Crystal, Symmetry, Case, Theory, Remark, Theoretical VBM–CBM gap [eV], experiment
B2PAs, P3m1, +2.4% biaxial strain in the (0001) plane, GW (G0W0@PBE), -, 1.57, -
Chevrel-phase Mo3S4, -, uniaxially strained by -2.25% along [1-100], HSE06 hybrid DFT, -, 0.00, "unstrained Mo3S4 (Mo6PbS8 type, R-3): band gap 0 eV (a metal, no gap)"
C24H20Si, No. 114, -1% isotropic strain within the (110) plane, HSE06+D3, doubtful: the cell may not be fully relaxed, 5.05, -
Ag1 F2 H1, No. 166, at 8 GPa, WC, -, 1.42, -
rock salt strontia, -, +1% isotropic strain within the (110) plane, optB86b-vdW, -, 3.24, "unstrained SrO (NaCl type, Fm-3m): band gap 6.0 eV (approximate)"
Ti2S3, R-3c, on the lattice of V2S3, r2SCAN meta-GGA, -, 0.00, -
Cu4 In1 Mn1, No. 216, noncoplanar tetrahedral spin state, DFT-LDA, -, 0.00, -
Ge1 Mg1 Rb2 S4, No. 121, -, HSE06 hybrid DFT, -, 4.17, -
Ni3 Pt1 Si4 Zr2, No. 115, -, HISS+SOC, -, 0.00, -
CuAgSiSSe2, P21, -, HSE06 hybrid DFT, -, 1.95, -
Ba1 Ca2 Sn1, No. 63, +1.6% isotropic strain within the (001) plane, r2SCAN meta-GGA, -, 0.00, -
C2 Cu1 K2 O6, No. 43, at 3 GPa, GGA-PBEsol, -, 0.81, -
Ag1 Ta3, No. 65, at 8 GPa, r²SCAN+rVV10, -, 0.00, -
OF2 (oxygen difluoride), No. 62, -, HSE06+D3(BJ), -, 5.34, -
Al2 Ta1 Zn1, No. 123, -, HSE06 hybrid DFT, -, 0.00, -
Br3 I1 Mg1 Rb2, No. 71, at 1.5 GPa, HSE06 hybrid DFT, -, 4.55, -